| compound | case | method | remark | adsorption energy of the intact molecule, negative when bound [eV] |
|---|---|---|---|---|
| amorphous SiO2 with 4.1 OH per nm² | (tert-butyl)(dimethylamino)dimethylsilane adsorbed, 1.45 nm² cell | ωB97M-V//r2SCAN+rVV10 | not checked against measurements; one patch of a glass that a learned potential made; the slab has a lower form | -1.05 |